{"compound": "TaS2", "space_group": "P-3m1", "system": "in the HfS2 lattice", "method": "PBE+D3(BJ)", "lowest optical-branch frequency at the BZ center (negative for an imaginary mode) [cm^-1]": 128.7}
{"compound": "ZrTiO4", "space_group": "Cmmm", "system": "+1.5% axial strain in the [001] direction", "method": "PBE", "lowest optical-branch frequency at the BZ center (negative for an imaginary mode) [cm^-1]": -234.3}
{"compound": "K4PbP2", "space_group": "R-3m", "method": "PET-OMat-S (machine-learned potential)", "lowest optical-branch frequency at the BZ center (negative for an imaginary mode) [cm^-1]": -114.8}
{"compound": "SnGeS2", "space_group": "R3m", "method": "PET-OMAD-S (machine-learned potential)", "lowest optical-branch frequency at the BZ center (negative for an imaginary mode) [cm^-1]": 32.12}
{"compound": "CdHgSeTe", "space_group": "P3m1", "method": "PBEsol", "lowest optical-branch frequency at the BZ center (negative for an imaginary mode) [cm^-1]": 25.40}
{"compound": "W2Si3C5", "space_group": "I-4m2", "method": "PET-OMAD-S (machine-learned potential)", "lowest optical-branch frequency at the BZ center (negative for an imaginary mode) [cm^-1]": 68.35}
{"compound": "Bi2FeAlO6", "space_group": "R3", "method": "PBEsol", "lowest optical-branch frequency at the BZ center (negative for an imaginary mode) [cm^-1]": 87.33}
{"compound": "SiGe", "space_group": "P1", "system": "at 10 GPa", "method": "r2SCAN", "lowest optical-branch frequency at the BZ center (negative for an imaginary mode) [cm^-1]": 92.70}
{"compound": "Hg3S2Se", "space_group": "P3m1", "system": "on the lattice of Cd3S2Se", "method": "MACE-MPA-0+D3(BJ) (machine-learned potential)", "lowest optical-branch frequency at the BZ center (negative for an imaginary mode) [cm^-1]": 13.37}
{"compound": "HfSnS2Se2", "space_group": "P2/m", "system": "+3% isotropic strain within the (100) plane", "method": "PET-OMat-S+D3(BJ) (machine-learned potential)", "lowest optical-branch frequency at the BZ center (negative for an imaginary mode) [cm^-1]": 45.95}
{"compound": "cubic WO3", "method": "PBEsol", "remark": "doubtful", "lowest optical-branch frequency at the BZ center (negative for an imaginary mode) [cm^-1]": -300.2}
{"compound": "CsAg2I3", "space_group": "Cmcm", "method": "PBEsol", "lowest optical-branch frequency at the BZ center (negative for an imaginary mode) [cm^-1]": 16.77}